DFT results

[ωB97X-D3(BJ)] gaseous YCl3(OMe2)⁻, doublet, anion of: trichloro(dimethyl ether)yttrium: largest Cl-Y-O angle = 172 degrees